First-principles data

When an arsenic atom occupying an oxygen lattice site (As<sub>O</sub>) in baddeleyite-type HfO<sub>2</sub> (O site with Hf coordination number 3 and average bond distance 2.08 Å, supercell moment 1 μB for charge +2, 0 μB for charge +1, metastable atomic arrangement for charge +1) is calculated with DD-r2SCAN (remark: it has rearranged away from the named sites; one charge is never the lowest (negative U); such values missed their lab check), the classical (Franck-Condon) emission energy for radiative electron capture at charge +2 is 2.43 eV and the vertical absorption energy for exciting an electron from the defect at charge +1 to the conduction band is 4.33 eV. We ran HISS on interstitial Rh in diamond cubic Si [Fd-3m] (net spin 2 μB at charge +1 and 1 μB at charge 0) (remark: such values missed their lab check) and found that its classical (Franck-Condon) emission energy for radiative electron capture at charge +1 is 1.03 eV, its vertical absorption energy for exciting an electron from the defect at charge 0 to the conduction band is 1.15 eV, its E<sub>em</sub>^vert (h⁺ capture, initial q = 0) is 0.27 eV and its vertical photoionization energy for hole emission from charge state +1 is 0.39 eV. We ran DD-r2SCAN on a magnesium atom occupying a silicon lattice site (Mg<sub>Si</sub>) in α-quartz SiO<sub>2</sub> (spin magnetic moments of 0 and 1 μB in charge states 0 and -1, respectively) (remark: it has rearranged away from the named sites; a lower electronic state was found; such values missed their lab check) and found that its classical (Franck-Condon) emission energy for radiative electron capture at charge 0 is 0.74 eV and its vertical photoionization energy for hole emission from charge state 0 is 9.85 eV. We ran HISS on a beryllium atom occupying a silicon lattice site (Be<sub>Si</sub>) in 4H-SiC (hexagonal Si site, spin moment 2 μB in charge state 0 and 1 μB in charge state -1) (remark: the spin is unsure; such values missed their lab check) and found that its classical (Franck-Condon) emission energy for radiative electron capture at charge 0 is 2.34 eV and its vertical photoionization energy for hole emission from charge state 0 is 1.34 eV. When a tin atom occupying a gallium lattice site adjacent to the gallium vacancy (Sn<sub>Ga</sub>–V<sub>Ga</sub>) in GaN (spin magnetic moments of 2 and 1 μB in charge states 0 and -1, respectively) is calculated with r2SCAN (remark: such energies were too low in their lab check), the classical (Franck-Condon) emission energy for radiative electron capture at charge 0 is 0.97 eV, the vertical absorption energy for exciting an electron from the defect at charge -1 to the conduction band is 1.75 eV, the E<sub>em</sub>^vert (h⁺ capture, initial q = -1) is 0.61 eV and the vertical photoionization energy for hole emission from charge state 0 is 1.40 eV. When interstitial C in beta-Si3N4 [P63/m] (net spin 1 μB at charge +3 and 0 μB at charge +2, in a metastable form at charge +2) is calculated with HSE06 (remark: such energies were too low in their lab check), the classical (Franck-Condon) emission energy for radiative electron capture at charge +3 is 3.60 eV and the vertical photoionization energy for hole emission from charge state +3 is 2.16 eV.